First-principles data

crystal; symmetry; theory; result
rhombohedral BaCa3Sr3; #148; DFT (r2SCAN); "Ba 5p orbital occupancy per atom 6.0; band center ε_5p − E_F of occupied Ba states -14.59 eV"
rhombohedral F12FeK6; #148; r2SCAN+U; "K 3p orbital occupancy per atom 6.0; centre of gravity of the occupied K 3p states with respect to the top of the valence band -10.47 eV; Fe 3d orbital occupancy per atom 5.5; centre of gravity of the occupied Fe 3d states with respect to the top of the valence band -4.85 eV; F 2p orbital occupancy per atom 5.6; centre of gravity of the occupied F 2p states with respect to the top of the valence band -2.14 eV"
monoclinic LaPdSr; #12; DFT (r2SCAN); "La 5d orbital occupancy per atom 2.2; band center ε_5d − E_F of occupied La states -1.55 eV; La 4f orbital occupancy per atom 0.1; band center ε_4f − E_F of occupied La states -2.12 eV; Pd 4d orbital occupancy per atom 9.4; band center ε_4d − E_F of occupied Pd states -3.22 eV"
trigonal FeSbV; #164; DFT (r2SCAN); "Sb 5p orbital occupancy per atom 3.8; band center ε_5p − E_F of occupied Sb states -4.43 eV"
triclinic Br6Cs2Cu2Rb; #2; r2SCAN+U+rVV10; "Cs 5p orbital occupancy per atom 6.0; centre of gravity of the occupied Cs 5p states with respect to the top of the valence band -7.36 eV; Rb 4p orbital occupancy per atom 6.0; centre of gravity of the occupied Rb 4p states with respect to the top of the valence band -10.04 eV; Cu 3d orbital occupancy per atom 9.7; centre of gravity of the occupied Cu 3d states with respect to the top of the valence band -2.45 eV"
lacunar spinel GaMo4Se8; -; DFT (r2SCAN); "Ga 4s orbital occupancy per atom 1.1; centre of gravity of the occupied Ga 4s states with respect to the top of the valence band -7.66 eV; Ga 4p orbital occupancy per atom 1.7; Mo 4d orbital occupancy per atom 5.2; centre of gravity of the occupied Mo 4d states with respect to the top of the valence band -2.42 eV; Se 4p orbital occupancy per atom 4.3"
orthorhombic Cl3CrFTl2; #65; r2SCAN+U+rVV10; "Tl 6s orbital occupancy per atom 1.9; centre of gravity of the occupied Tl 6s states with respect to the top of the valence band -4.90 eV; Tl 6p orbital occupancy per atom 0.6; centre of gravity of the occupied Tl 6p states with respect to the top of the valence band -4.52 eV; Cr 3d orbital occupancy per atom 4.4; centre of gravity of the occupied Cr 3d states with respect to the top of the valence band -1.80 eV"
orthorhombic CeEuLiSe3; #63; r2SCAN+rVV10; "Se 4p orbital occupancy per atom 4.7; centre of gravity of the occupied Se 4p states with respect to the top of the valence band -3.28 eV"
tetragonal AlScY2; #99; DFT (r2SCAN); "Y 4d orbital occupancy per atom 2.1; band center ε_4d − E_F of occupied Y states -1.17 eV; Sc 3d orbital occupancy per atom 1.8; band center ε_3d − E_F of occupied Sc states -1.24 eV; Al 3p orbital occupancy per atom 2.4; band center ε_3p − E_F of occupied Al states -2.10 eV"
Rb2HgNbBr6; R-3m; r2SCAN+rVV10; "Rb 4p orbital occupancy per atom 6.0; centre of gravity of the occupied Rb 4p states with respect to the top of the valence band -11.30 eV; Hg 5d orbital occupancy per atom 10; centre of gravity of the occupied Hg 5d states with respect to the top of the valence band -5.19 eV; Nb 4d orbital occupancy per atom 3.7; Br 4p orbital occupancy per atom 5.4"
orthorhombic BaS3U; #62; r2SCAN+rVV10; "Ba 5p orbital occupancy per atom 6.0; centre of gravity of the occupied Ba 5p states with respect to the top of the valence band -13.23 eV; U 6d orbital occupancy per atom 2.4; U 5f orbital occupancy per atom 2.9; centre of gravity of the occupied U 5f states with respect to the top of the valence band -1.00 eV; S 3p orbital occupancy per atom 4.7"
monoclinic AmAuBr6; #12; r2SCAN+rVV10; "Au 5d orbital occupancy per atom 9.2; centre of gravity of the occupied Au 5d states with respect to the top of the valence band -4.44 eV; Am 6d orbital occupancy per atom 1.9; Am 5f orbital occupancy per atom 6.3; centre of gravity of the occupied Am 5f states with respect to the top of the valence band -0.73 eV; Br 4p orbital occupancy per atom 5.2"
triclinic lithium nitridoferrate(II); #2; DFT (r2SCAN); "Fe 3d orbital occupancy per atom 6.4; centre of gravity of the occupied Fe 3d states with respect to the top of the valence band -2.85 eV; N 2p orbital occupancy per atom 4.7; centre of gravity of the occupied N 2p states with respect to the top of the valence band -2.48 eV"
hexagonal Eu5S12Zr3; #189; DFT (r2SCAN); "Eu 5d orbital occupancy per atom 1.6; Eu 4f orbital occupancy per atom 6.7; band center ε_4f − E_F of occupied Eu states -0.47 eV; Zr 4d orbital occupancy per atom 2.5; S 3p orbital occupancy per atom 4.7; band center ε_3p − E_F of occupied S states -2.73 eV"
monoclinic BiCeLi2Se4; #10; DFT (r2SCAN); "Ce 5d orbital occupancy per atom 1.8; Ce 4f orbital occupancy per atom 1.2; centre of gravity of the occupied Ce 4f states with respect to the top of the valence band -0.25 eV; Bi 6s orbital occupancy per atom 2.0; centre of gravity of the occupied Bi 6s states with respect to the top of the valence band -11.07 eV; Bi 6p orbital occupancy per atom 2.2"
orthorhombic PSe2Sr4; #63; r2SCAN+rVV10; "P 3p orbital occupancy per atom 4.9; centre of gravity of the occupied P 3p states with respect to the top of the valence band -1.98 eV; Se 4p orbital occupancy per atom 5.4; centre of gravity of the occupied Se 4p states with respect to the top of the valence band -3.70 eV"
Rb6InS4; P63mc; r2SCAN+rVV10; "Rb 4p orbital occupancy per atom 6.0; centre of gravity of the occupied Rb 4p states with respect to the top of the valence band -13.34 eV; In 5s orbital occupancy per atom 1.0; centre of gravity of the occupied In 5s states with respect to the top of the valence band -8.20 eV; In 5p orbital occupancy per atom 1.7; S 3p orbital occupancy per atom 5.2"
rhombohedral IO12Y6; #148; DFT (r2SCAN); "Y 4d orbital occupancy per atom 1.2; centre of gravity of the occupied Y 4d states with respect to the top of the valence band -3.76 eV; I 5p orbital occupancy per atom 1.8; centre of gravity of the occupied I 5p states with respect to the top of the valence band -7.41 eV; O 2p orbital occupancy per atom 4.9; centre of gravity of the occupied O 2p states with respect to the top of the valence band -3.36 eV"
orthorhombic Au2Ba6Ga; #69; r2SCAN+rVV10; "Ba 5p orbital occupancy per atom 6.0; band center ε_5p − E_F of occupied Ba states -14.35 eV; Au 5d orbital occupancy per atom 9.8; band center ε_5d − E_F of occupied Au states -4.54 eV; Ga 4s orbital occupancy per atom 1.7; band center ε_4s − E_F of occupied Ga states -5.55 eV"
Cs6ScS4; P63mc; r2SCAN+rVV10; "Cs 5p orbital occupancy per atom 6.0; centre of gravity of the occupied Cs 5p states with respect to the top of the valence band -10.72 eV; Sc 3d orbital occupancy per atom 1.7; S 3p orbital occupancy per atom 5.2; centre of gravity of the occupied S 3p states with respect to the top of the valence band -3.42 eV"
rhombohedral Ce3K3S8U; #166; r2SCAN+rVV10; "K 3p orbital occupancy per atom 6.0; centre of gravity of the occupied K 3p states with respect to the top of the valence band -14.42 eV; Ce 5d orbital occupancy per atom 1.7; Ce 4f orbital occupancy per atom 1.2; centre of gravity of the occupied Ce 4f states with respect to the top of the valence band -0.32 eV; U 6d orbital occupancy per atom 2.3"